Computed values

At the GGA-PBE level, Ga2In2Sb3P (R3m, No. 160) (remark: doubtful) shows a Voigt–Reuss–Hill shear modulus of 14.73 GPa, a VRH-averaged elastic modulus E of 39.78 GPa, an elastic constant C11 of 61.83 GPa, an elastic constant C12 of 45.40 GPa, an elastic constant C13 of 24.42 GPa and an elastic constant C33 of 86.62 GPa.
At the MACE-MPA-0 (machine-learned potential) level, NaLiTa2O6 (R3) shows a Voigt–Reuss–Hill shear modulus of 36.39 GPa, a VRH-averaged elastic modulus E of 93.25 GPa, an elastic constant C11 of 200.7 GPa, an elastic constant C12 of 90.25 GPa, an elastic constant C13 of 18.81 GPa and an elastic constant C33 of 80.12 GPa.
At the MACE-MPA-0+D3(BJ) (machine-learned potential) level, HfPt2Se6 (C2/m) shows a Voigt–Reuss–Hill shear modulus of 18.44 GPa and a VRH-averaged elastic modulus E of 48.55 GPa.
According to PET-OMat-S (machine-learned potential), Y2CaTe3Se (Pm, No. 6) has a Voigt–Reuss–Hill shear modulus of 22.46 GPa, a VRH-averaged elastic modulus E of 55.39 GPa, a highest zone-center phonon frequency of the computed cell of 200.8 1/cm, a mixing energy relative to CaY2Te4 and CaY2Se4 in the P2/m structure of 7.068 meV/atom, a polycrystalline Poisson's ratio ν (Hill average) of 0.233 and a longitudinal wave speed c_L in a polycrystal of 3.639 km/s.
According to GGA-PBEsol, SnSi2Ge3 (Cm, No. 8) has a Voigt–Reuss–Hill shear modulus of 46.58 GPa, a VRH-averaged elastic modulus E of 114.6 GPa, a polycrystalline Poisson's ratio ν (Hill average) of 0.230, a calculated Vickers hardness (empirical relation) of 7.034 GPa, a longitudinal wave speed c_L in a polycrystal of 5.364 km/s and a speed of sound (shear waves, polycrystal) of 3.177 km/s.
According to SevenNet-0+D3(BJ) (machine-learned potential), Ga3InSe2S2 (Pm, No. 6) has a Voigt–Reuss–Hill shear modulus of 13.43 GPa and a VRH-averaged elastic modulus E of 34.94 GPa.
According to PET-OMat-S (machine-learned potential), Nb4W2TaMo3 (Amm2) has a Voigt–Reuss–Hill shear modulus of 68.69 GPa, a VRH-averaged elastic modulus E of 186.4 GPa, a highest zone-center phonon frequency of the computed cell of 250.2 1/cm, a mixing energy relative to Nb2WMo2 and Nb2WTa2 in the Fmm2 structure of -28.09 meV/atom, a polycrystalline Poisson's ratio ν (Hill average) of 0.356 and a longitudinal wave speed c_L in a polycrystal of 5.114 km/s.
According to MACE-MPA-0 (machine-learned potential), Cd2SeS (P4/mmm, No. 123) has a Voigt–Reuss–Hill shear modulus of 29.12 GPa, a VRH-averaged elastic modulus E of 75.93 GPa, a mixing energy relative to CdS and CdSe in the Fm-3m structure of 9.201 meV/atom, a polycrystalline Poisson's ratio ν (Hill average) of 0.304, a longitudinal wave speed c_L in a polycrystal of 4.064 km/s and a speed of sound (shear waves, polycrystal) of 2.158 km/s.
According to PET-OMat-S (machine-learned potential), NiPtCo (P2/m, No. 10) has a Voigt–Reuss–Hill shear modulus of 90.41 GPa, a VRH-averaged elastic modulus E of 235.2 GPa, a polycrystalline Poisson's ratio ν (Hill average) of 0.301, a longitudinal wave speed c_L in a polycrystal of 4.811 km/s, a speed of sound (shear waves, polycrystal) of 2.567 km/s and an elastic Debye temperature θ_D of 366.8 K.
At the MACE-MPA-0 (machine-learned potential) level, Ti3CN2 (Immm, No. 71) shows a Voigt–Reuss–Hill shear modulus of 206.0 GPa and a VRH-averaged elastic modulus E of 498.1 GPa.
According to MACE-MPA-0 (machine-learned potential), TiNbAlC (P-6m2) has a Voigt–Reuss–Hill shear modulus of 91.51 GPa, a VRH-averaged elastic modulus E of 228.3 GPa, an elastic constant C11 of 281.7 GPa, an elastic constant C12 of 115.0 GPa, an elastic constant C13 of 77.68 GPa and an elastic constant C33 of 258.2 GPa.
According to PET-MAD-S 1.6 (machine-learned potential), Ti2SiSn (Pmn21) has a Voigt–Reuss–Hill shear modulus of 45.40 GPa and a VRH-averaged elastic modulus E of 119.8 GPa.
At the MACE-MPA-0 (machine-learned potential) level, TiHfSi4 (F222, No. 22) shows a Voigt–Reuss–Hill shear modulus of 94.68 GPa, a VRH-averaged elastic modulus E of 235.7 GPa, a polycrystalline Poisson's ratio ν (Hill average) of 0.244, a longitudinal wave speed c_L in a polycrystal of 6.728 km/s, a speed of sound (shear waves, polycrystal) of 3.912 km/s and an elastic Debye temperature θ_D of 522.2 K.
At the PET-OMAD-S (machine-learned potential) level, HgMg4ZnS4Se2 (Cm) shows a Voigt–Reuss–Hill shear modulus of 16.56 GPa, a VRH-averaged elastic modulus E of 45.16 GPa, a highest zone-center phonon frequency of the computed cell of 353.1 1/cm, a mixing energy relative to HgZn5S4Se2 and HgMg5S4Se2 in the Cm structure of 10.46 meV/atom, a polycrystalline Poisson's ratio ν (Hill average) of 0.363 and a longitudinal wave speed c_L in a polycrystal of 4.488 km/s.
At the GGA-PBEsol level, CdZn3S4 (P-43m, No. 215) shows a Voigt–Reuss–Hill shear modulus of 28.40 GPa, a VRH-averaged elastic modulus E of 75.62 GPa, a mixing energy relative to CdS and ZnS in the F-43m structure of 15.15 meV/atom, a polycrystalline Poisson's ratio ν (Hill average) of 0.331, a longitudinal wave speed c_L in a polycrystal of 5.040 km/s and a speed of sound (shear waves, polycrystal) of 2.531 km/s.
At the r²SCAN level, InScYN3 (P3m1, No. 156) shows a Voigt–Reuss–Hill shear modulus of 109.5 GPa, a VRH-averaged elastic modulus E of 274.8 GPa, an elastic constant C11 of 360.2 GPa, an elastic constant C12 of 111.8 GPa and an elastic constant C13 of 93.41 GPa.
According to MACE-MPA-0 (machine-learned potential), ZnMg3S3Te (Amm2, No. 38) has a Voigt–Reuss–Hill shear modulus of 15.50 GPa, a VRH-averaged elastic modulus E of 42.09 GPa, a highest zone-center phonon frequency of the computed cell of 309.0 1/cm, a mixing energy relative to Zn4S3Te and Mg4S3Te in the Amm2 structure of -27.09 meV/atom, a polycrystalline Poisson's ratio ν (Hill average) of 0.358 and a longitudinal wave speed c_L in a polycrystal of 4.822 km/s.
At the GGA-PBEsol level, Nb3Mo3Al2 (Pmm2) shows a Voigt–Reuss–Hill shear modulus of 94.06 GPa, a VRH-averaged elastic modulus E of 244.7 GPa and a polycrystalline Poisson's ratio ν (Hill average) of 0.300.
According to PET-OMAD-S (machine-learned potential), InSc3N4 (Pm-3m, No. 221) has a Voigt–Reuss–Hill shear modulus of 136.8 GPa, a VRH-averaged elastic modulus E of 333.6 GPa, a mixing energy relative to ScN and InN in the Fm-3m structure of 66.62 meV/atom, a polycrystalline Poisson's ratio ν (Hill average) of 0.219, a longitudinal wave speed c_L in a polycrystal of 8.314 km/s and a speed of sound (shear waves, polycrystal) of 4.987 km/s.
At the PET-OMAD-S (machine-learned potential) level, NbTiC2 (P2/m, No. 10) shows a Voigt–Reuss–Hill shear modulus of 153.8 GPa, a VRH-averaged elastic modulus E of 383.6 GPa, a highest zone-center phonon frequency of the computed cell of 668.7 1/cm, a polycrystalline Poisson's ratio ν (Hill average) of 0.247, a longitudinal wave speed c_L in a polycrystal of 8.364 km/s and a speed of sound (shear waves, polycrystal) of 4.851 km/s.
At the PET-OMAD-S (machine-learned potential) level, Sn2CuAu (P312, No. 149) shows a Voigt–Reuss–Hill shear modulus of 25.57 GPa, a VRH-averaged elastic modulus E of 69.74 GPa, an elastic constant C11 of 108.5 GPa, an elastic constant C12 of 77.92 GPa, an elastic constant C13 of 59.23 GPa and an elastic constant C33 of 161.7 GPa.
At the PET-OMat-S (machine-learned potential) level, TaHf2C3 (Immm, No. 71) shows a Voigt–Reuss–Hill shear modulus of 185.7 GPa, a VRH-averaged elastic modulus E of 449.0 GPa, a highest zone-center phonon frequency of the computed cell of 642.2 1/cm, a mixing energy relative to TaC and HfC in the Fm-3m structure of -42.06 meV/atom, a polycrystalline Poisson's ratio ν (Hill average) of 0.209 and a longitudinal wave speed c_L in a polycrystal of 6.183 km/s.
According to PET-MAD-S 1.6 (machine-learned potential), B4 magnesium selenide has a Voigt–Reuss–Hill shear modulus of 17.34 GPa, a VRH-averaged elastic modulus E of 46.37 GPa, an elastic constant C11 of 72.92 GPa, an elastic constant C12 of 37.17 GPa, an elastic constant C13 of 33.59 GPa and an elastic constant C33 of 72.61 GPa.
At the PET-OMat-S+D3(BJ) (machine-learned potential) level, Al4Sb2AsP (P-42m) shows a Voigt–Reuss–Hill shear modulus of 34.24 GPa, a VRH-averaged elastic modulus E of 87.60 GPa, a highest zone-center phonon frequency of the computed cell of 376.4 1/cm and a mixing energy relative to Al4As3P and Al4Sb3P in the P-43m structure of 18.14 meV/atom.